First-principles data

Crystal & Space group & Theory & Result \\
\hline
Li₄MnO₃ & No. 166 & r2SCAN & calculated least direct gap 3.19 eV \\
Na₂BaSi₂N₄ & No. 5 & HSE06 & formation energy -0.87 eV per atom \\
NaCuSnSe₂ & No. 186 & HSE06 & volume 23.6 Å³ per atom \\
KTaWO₆ & No. 146 & r2SCAN & formation energy -2.62 eV per atom \\
HfGePo₂Te₂ & No. 8 & vdW-DF-cx & formation energy -0.36 eV per atom \\
AlVF₆ & No. 148 & r2SCAN & density 3.44 g/cm³; energy above competing phases 10 meV/atom; cohesive energy 5.26 eV/atom \\
CoPdHg₈ & No. 221 & r2SCAN & formation energy 0.01 eV per atom \\
3R-Ta2CS2 & R-3m & r2SCAN+rVV10 & formation energy -1.08 eV per atom \\